Calculated properties

HSE06 ΔSCF on r²SCAN geometries predicts that a Ga atom (neighbours O at 1.83, 1.83 and 1.86 Å; H at 1.67 Å; nearest metal In at 3.03 Å; 1.67 Å from the defect) at an O vacancy holding two H (charge +2; as one H on metal and a hydroxyl; the missing O was bonded to 2 In, 1 Ga and 1 Zn; nearest metals Ga at 1.7 Å, Zn at 2.0 Å, In at 2.6 Å, In at 2.9 Å and Ga at 3.1 Å) in InGaZnO4 in a low-density amorphous state at 5.53 g/cm³ (remark: not checked against measurements; a learned potential made the glass; without the cell's charged background, about 0.2 eV higher per unit of positive charge) has a core-electron binding energy shift ΔCEBE of Ga 2p from the Ga mean in the defect-free film of 0.60 eV.